crystal  symmetry  theory  computed band-gap energy [eV]
CsFeO2  Pnma  HSE06  4.77
Mn2FePt  P4/mmm  r2SCAN  0.00
ilmenite CoMnO3  -  r2SCAN+U  1.51
Li2FeF4  No. 141  r2SCAN+U  3.01